DFT results

[transition-state theory on RPBE with r2SCAN+rVV10's prefactor] single Rh atom adsorbed on Cu(111) (remark: the same calculation in r2SCAN+rVV10 missed its lab check on barriers; functionals disagree on its spin; only a scale, as the barrier is under 3 kT): single-path hopping rate in the most favourable direction at 25 °C = 6.1e+11 s⁻¹, single-path hopping rate in the most favourable direction at 100 °C = 7.9e+11 s⁻¹, single-path hopping rate in the most favourable direction at 250 °C = 1e+12 s⁻¹, single-path hopping rate in the most favourable direction at 400 °C = 1.2e+12 s⁻¹
[transition-state theory on r2SCAN+rVV10] isolated W adatom on W(110) with 0.25 ML of Si substituted into the surface layer (remark: not checked against measurements; the added element's arrangement is assumed): single-path hopping rate in the most favourable direction at 25 °C = 1.7e-12 s⁻¹, single-path hopping rate in the most favourable direction at 100 °C = 1.3e-07 s⁻¹, single-path hopping rate in the most favourable direction at 250 °C = 0.049 s⁻¹, single-path hopping rate in the most favourable direction at 400 °C = 60 s⁻¹
[transition-state theory on RPBE with r2SCAN+rVV10's prefactor] single F atom adsorbed on Ru(0001) (remark: the same calculation in r2SCAN+rVV10 missed its lab check on barriers; only a scale, as the barrier is under 3 kT): single-path hopping rate in the most favourable direction at 25 °C = 2.2e+11 s⁻¹, single-path hopping rate in the most favourable direction at 100 °C = 3.8e+11 s⁻¹, single-path hopping rate in the most favourable direction at 250 °C = 7e+11 s⁻¹, single-path hopping rate in the most favourable direction at 400 °C = 9.9e+11 s⁻¹
[transition-state theory on r2SCAN+rVV10] single adatom of Co on Ta(110) with one quarter of its top-layer sites taken by Sn (remark: not checked against measurements; functionals disagree on its spin; the added element's arrangement is assumed): single-path hopping rate in the most favourable direction at 25 °C = 0.00011 s⁻¹, single-path hopping rate in the most favourable direction at 100 °C = 0.22 s⁻¹, single-path hopping rate in the most favourable direction at 250 °C = 1300 s⁻¹, single-path hopping rate in the most favourable direction at 400 °C = 160000 s⁻¹
[transition-state theory on RPBE with PBEsol's prefactor] single Ir atom adsorbed on the Rh(111) surface at a biaxial tensile strain of 1.5% (remark: not checked against measurements; functionals disagree on its spin): single-path hopping rate in the most favourable direction at 25 °C = 1.1e+08 s⁻¹, single-path hopping rate in the most favourable direction at 100 °C = 8.2e+08 s⁻¹, single-path hopping rate in the most favourable direction at 250 °C = 8.3e+09 s⁻¹, single-path hopping rate in the most favourable direction at 400 °C = 3e+10 s⁻¹
[transition-state theory on RPBE with r2SCAN+rVV10's prefactor] single Co atom adsorbed on the Mo(110) surface at a biaxial tensile strain of 3% (remark: not checked against measurements; functionals disagree on its spin): single-path hopping rate in the most favourable direction at 25 °C = 140000 s⁻¹, single-path hopping rate in the most favourable direction at 100 °C = 4.2e+06 s⁻¹, single-path hopping rate in the most favourable direction at 250 °C = 1.9e+08 s⁻¹, single-path hopping rate in the most favourable direction at 400 °C = 1.6e+09 s⁻¹
[transition-state theory on rev-vdW-DF2 with r2SCAN+rVV10's prefactor] single V adatom on a MoS₂ monolayer (remark: the same calculation in r2SCAN+rVV10 missed its lab check on barriers): single-path hopping rate in the most favourable direction at 25 °C = 8.5 s⁻¹, single-path hopping rate in the most favourable direction at 100 °C = 2200 s⁻¹, single-path hopping rate in the most favourable direction at 250 °C = 1.2e+06 s⁻¹, single-path hopping rate in the most favourable direction at 400 °C = 4e+07 s⁻¹
[transition-state theory on rev-vdW-DF2] Fe monomer on the bare TiN(111) surface with Ti termination (remark: the same calculation in r2SCAN+rVV10 missed its lab check on barriers; the program warned about an electronic state; functionals disagree on its spin): single-path hopping rate in the most favourable direction at 25 °C = 5.9e+09 s⁻¹, single-path hopping rate in the most favourable direction at 100 °C = 2e+10 s⁻¹, single-path hopping rate in the most favourable direction at 250 °C = 7.7e+10 s⁻¹
[transition-state theory on PBEsol] single Ge_ad on Si(111) with all top-layer Si atoms singly H-terminated (remark: the same calculation in r2SCAN+rVV10 missed its lab check on barriers; it has partly or wholly broken a bond of the surface; the prefactor is assumed, and may be tenfold off): single-path hopping rate in the most favourable direction at 25 °C = 0.24 s⁻¹, single-path hopping rate in the most favourable direction at 100 °C = 150 s⁻¹, single-path hopping rate in the most favourable direction at 250 °C = 250000 s⁻¹, single-path hopping rate in the most favourable direction at 400 °C = 1.6e+07 s⁻¹
[transition-state theory on PBEsol with r2SCAN+rVV10's prefactor] single Cu atom adsorbed on the Ir(111) surface at 1/4 ML C coverage (remark: not checked against measurements; the added element's arrangement is assumed): single-path hopping rate in the most favourable direction at 25 °C = 0.023 s⁻¹, single-path hopping rate in the most favourable direction at 100 °C = 17 s⁻¹, single-path hopping rate in the most favourable direction at 250 °C = 30000 s⁻¹, single-path hopping rate in the most favourable direction at 400 °C = 1.9e+06 s⁻¹